| formula | space group | case | method | result |
|---|---|---|---|---|
| Cu3AuS2 | R32 | - | MACE-MPA-0 (machine-learned potential) | lowest q = 0 optical phonon frequency ν$_{opt}$ (minus sign if imaginary) 32.26 cm⁻¹ |
| Cu2GeS3 | Cm | Imm2 order | LDA | volume 17 A^3/atom |
| Mo1 Nb1 S6 W1 | #8 | same cell size and shape as NbWMoSe$_6$ | rVV10 | average DOS within approximately ±0.2 eV of the Fermi level 0.285 states/eV per atom |
| Pd3Sn | Fm-3m | on the lattice of Ni3Sn | PBEsol | average DOS within approximately ±0.2 eV of the Fermi level 0.324 states/eV per atom; mean carrier speed at the Fermi energy 10.09 10⁵ m/s; stiffness matrix element C11 504.1 GPa; stiffness matrix element C12 534.3 GPa; stiffness matrix element C44 246.5 GPa |
| Re1 S4 Se2 W2 | #8 | under 4 GPa pressure | LDA | average DOS within approximately ±0.2 eV of the Fermi level 0.447 states/eV per atom |
| CoPd5 | P-6m2 | - | r²SCAN+rVV10 | volume 14 A^3/atom |
| Cd5OTe4 | I-4m2 | -3.6% uniaxial strain along [001] | GW (G0W0 from r²SCAN) | calculated E$_g$^dir 1.356 eV |
| As3 B2 In4 P3 | #156 | - | PET-OMAD-S (machine-learned potential) | stiffness matrix element C44 16.81 GPa; ν$_H$ 0.358; empirical Vickers hardness estimate 3.275 GPa; longitudinal acoustic velocity (polycrystalline average) 4.397 km s⁻¹; S-wave velocity of the polycrystalline material 2.069 km s⁻¹; Debye temperature from elastic constants 248.1 K |